a Σ5(210) grain boundary in Cu with C in hole 1, in a 3-fold cell by PET-MAD (a learned potential, grain ang: 18, relaxed ang: 12) -> grain boundary segregation energy per defect -0.727 eV, excess volume 0.382 angstrom
second variant of the Σ3(111) grain boundary in molybdenum with the compressed atom removed by PET-MAD (a learned potential) -> grain boundary segregation energy per defect -3.19 eV, grain boundary energy 1.90 J/m2, excess volume 0.213 angstrom